F on O's site in amorphous InGaZnO4 (at an O site originally bonded to Ga at 1.84 Å, Zn at 1.96 Å, In at 2.19 Å) was studied in HSE06 (relaxed in HSE06) (remark: a learned potential made the glass; not checked against measurements; one site in one model), where its reaction energy of filling the O vacancy (negative if favourable) (from ½F2, charge 0 when empty and +1 when filled, Fermi level at the conduction band minimum) equals -4.83 eV and its reaction energy of filling the O vacancy (negative if favourable) (from ½F2, charge +2 when empty and +1 when filled, Fermi level at the conduction band minimum) equals -4.25 eV.
substitutional N at the O site in a-InGaZnO with In:Ga:Zn = 1:3:2 (O site originally coordinated by three Ga at 1.86, 1.87 and 2.19 Å and one In at 2.30 Å) was studied in hybrid DFT (HSE06) (remark: a learned potential made the glass; not checked against measurements, and a related check on crystals missed; one site in one model), where its reaction energy of filling the O vacancy (negative if favourable) (from ½N2, charge 0 when empty and -1 when filled, Fermi level at the conduction band minimum) equals 0.04 eV and its reaction energy of filling the O vacancy (negative if favourable) (from ½N2, charge +2 when empty and -1 when filled, Fermi level at the conduction band minimum) equals -0.55 eV.